With r²SCAN+rVV10, we obtain for TlBSe4 [C2/c] a distance between the nearest boron and selenium atoms of 2.03 Å and a distance between the nearest thallium and selenium atoms of 3.21 Å. With r²SCAN, we obtain for Ni5AlSi2 [Pbam] a distance between the nearest nickel and silicon atoms of 2.36 Å and a distance between the nearest nickel and aluminum atoms of 2.38 Å. With r²SCAN, we obtain for FePdOTe [P4/nmm] a distance between the nearest iron and oxygen atoms of 2.02 Å, a distance between the nearest iron and palladium atoms of 2.62 Å and a distance between the nearest palladium and tellurium atoms of 2.73 Å. Calculations on Sr3MgCu3 [Cmcm] with r²SCAN yield a closest Cu–Cu contact distance of 2.55 Å, a distance between the nearest magnesium and copper atoms of 2.83 Å and a distance between the nearest strontium and copper atoms of 3.07 Å. With r²SCAN, we obtain for Y2VNi9 [P4/mmm] a closest Ni–Ni contact distance of 2.44 Å, a distance between the nearest vanadium and nickel atoms of 2.44 Å and a distance between the nearest yttrium and nickel atoms of 2.64 Å. Calculations on Cs2NaTl3Br6 [C2/m] with r²SCAN+rVV10 yield a distance between the nearest sodium and bromine atoms of 3.03 Å, a distance between the nearest thallium and bromine atoms of 3.21 Å and a distance between the nearest cesium and bromine atoms of 3.50 Å. Calculations on YPd3AuB [P6/mmm] with r²SCAN yield a distance between the nearest palladium and boron atoms of 2.15 Å, a distance between the nearest palladium and gold atoms of 2.82 Å, a distance between the nearest yttrium and palladium atoms of 3.09 Å and a distance between the nearest yttrium and gold atoms of 3.15 Å. With r²SCAN+rVV10, we obtain for Bi5Ga3Cl12 [R-3c] a distance between the nearest gallium and chlorine atoms of 2.18 Å and a closest Bi–Bi contact distance of 3.02 Å. With r²SCAN, we obtain for Ti5Fe7 [P-3m1] a closest Fe–Fe contact distance of 2.38 Å and a distance between the nearest titanium and iron atoms of 2.48 Å. With r²SCAN, we obtain for KGd2NbO6 [C2/m] a distance between the nearest niobium and oxygen atoms of 1.84 Å, a distance between the nearest gadolinium and oxygen atoms of 2.26 Å and a distance between the nearest potassium and oxygen atoms of 2.57 Å. Calculations on Bi2PaMoO8 [Cmmm] with r²SCAN yield a distance between the nearest molybdenum and oxygen atoms of 1.83 Å, a distance between the nearest protactinium and oxygen atoms of 2.17 Å and a distance between the nearest bismuth and oxygen atoms of 2.24 Å. With r²SCAN, we obtain for Hf4AuZnC2 [P-6m2] a distance between the nearest hafnium and carbon atoms of 2.27 Å, a distance between the nearest hafnium and gold atoms of 2.93 Å and a distance between the nearest hafnium and zinc atoms of 2.96 Å.